First-principles data

rhodium (space group Fm-3m), decohesion at a (111) layer of manganese atoms substituting for rhodium, 4.0 Mn per nm² or 1 per 4 primitive cells of the plane, neutral cell, cut between atomic planes 2.19 Å apart | r2SCAN meta-GGA (remark: this method missed its lab check; r2SCAN probably overstates the clean faces' magnetism) | segregation energy per Mn atom from the bulk to the relaxed fracture surface (negative for an embrittler) -0.19 eV | relative change in relaxed work of separation with respect to the pure crystal -2.6 %